DFT results

Calculations on Cu2HgGeS4 (space group Pc) with the study of doping limits (r²SCAN, against HSE06's band edges) yield a n-type doping limit below the conduction-band bottom of 0.48 eV, a p-type doping limit above the valence-band top of 0.20 eV and a higher doping limit of 0.48 eV.
Calculations on BiSbTe$_{3}$ (space group R3m, #160) with the study of doping limits (r²SCAN+rVV10, against HSE06's band edges) yield a n-type doping limit below the conduction-band bottom of 0.13 eV and a p-type doping limit above the valence-band top of -0.31 eV.
With the study of doping limits (r²SCAN, against HSE06's band edges), we obtain for NbBO$_{4}$ (space group I4$_{1}$/amd, #141) a n-type doping limit below the conduction-band bottom of -0.73 eV and a p-type doping limit above the valence-band top of 0.99 eV.
Calculations on spinel Al$_{2}$MgS$_{4}$ with the study of doping limits (r²SCAN, against HSE06's band edges) yield a n-type doping limit below the conduction-band bottom of 0.18 eV, a p-type doping limit above the valence-band top of 1.51 eV and a higher doping limit of 1.51 eV.
With the study of doping limits (r²SCAN+rVV10, against HSE06's band edges), we obtain for GaHg$_{2}$AgTe$_{4}$ (space group I$\bar{4}$2m, #121) a n-type doping limit below the conduction-band bottom of -0.05 eV, a p-type doping limit above the valence-band top of 0.18 eV and a lower doping limit of -0.05 eV.
With the study of doping limits (r²SCAN, against HSE06's band edges), we obtain for Cd$_{2}$TeO$_{5}$ (space group C2/c, #15) a n-type doping limit below the conduction-band bottom of -0.64 eV and a p-type doping limit above the valence-band top of 1.52 eV.
With the study of doping limits (r²SCAN, against HSE06's band edges), we obtain for BeCa$_{2}$N$_{2}$ (space group I4/mmm, #139) a n-type doping limit below the conduction-band bottom of -1.00 eV and a p-type doping limit above the valence-band top of -0.30 eV.
With the study of doping limits (r²SCAN+rVV10, against HSE06's band edges), we obtain for ZnInSiAs3 (space group Cm) a n-type doping limit below the conduction-band bottom of 0.07 eV and a p-type doping limit above the valence-band top of -0.28 eV.
Calculations on CdHg$_{2}$SeS$_{2}$ (space group Cmc2$_{1}$, #36) with the study of doping limits (r²SCAN+rVV10, against HSE06's band edges) yield a n-type doping limit below the conduction-band bottom of -0.66 eV, a p-type doping limit above the valence-band top of 0.09 eV and a lower doping limit of -0.66 eV.
With the study of doping limits (r²SCAN+rVV10, against HSE06's band edges), we obtain for Zn3TeS2 (space group Cc) a n-type doping limit below the conduction-band bottom of 0.26 eV and a p-type doping limit above the valence-band top of -0.34 eV.
Calculations on GaInAg$_{2}$Te$_{4}$ (space group I$\bar{4}$, #82) with the study of doping limits (r²SCAN+rVV10, against HSE06's band edges) yield a n-type doping limit below the conduction-band bottom of 0.40 eV, a p-type doping limit above the valence-band top of -0.14 eV and a lower doping limit of -0.14 eV.
With the study of doping limits (r²SCAN, against HSE06's band edges), we obtain for InGaBr4 (space group P2/c) a n-type doping limit below the conduction-band bottom of 1.72 eV.
With the study of doping limits (r²SCAN+rVV10, against HSE06's band edges), we obtain for GaAl4Sb5 (space group Imm2) a n-type doping limit below the conduction-band bottom of 0.07 eV, a p-type doping limit above the valence-band top of -0.56 eV and a lower doping limit of -0.56 eV.
With the study of doping limits (r²SCAN+rVV10, against HSE06's band edges), we obtain for Sn$_{2}$Zn$_{2}$SbAs$_{3}$ (space group C2, #5) a n-type doping limit below the conduction-band bottom of -0.17 eV and a p-type doping limit above the valence-band top of -0.35 eV.
With the study of doping limits (r²SCAN+rVV10, against HSE06's band edges), we obtain for HfSe$_{3}$ (space group P2$_{1}$/m, #11) a n-type doping limit below the conduction-band bottom of -0.34 eV and a p-type doping limit above the valence-band top of -0.83 eV.
Calculations on Rb$_{2}$O$_{2}$ (space group Immm, #71) with the study of doping limits (r²SCAN, against HSE06's band edges) yield a n-type doping limit below the conduction-band bottom of 1.03 eV and a p-type doping limit above the valence-band top of -0.56 eV.